A P-for-C substitution paired with O at an interstitial site (P(C)–Oᵢ) in 4H-SiC (4H polytype, charge 0, spin 1/2, on the quasi-cubic site of C, about C1 symmetry, nucleus: Si with 1 O at 1.62 Å and 3 C at 1.85 to 1.89 Å, with the most spin) was studied in HSE06 hybrid DFT (remark: this charge is never the stable one; probably depends on the cell's size; sensitive to the k-mesh; the isotropic part lacks core polarization), where its principal ²⁹Si hyperfine value (smallest in size) equals -94.8 MHz, its principal ²⁹Si hyperfine value (middle in size) equals -95.0 MHz and its principal ²⁹Si hyperfine value (largest in size) equals -141 MHz.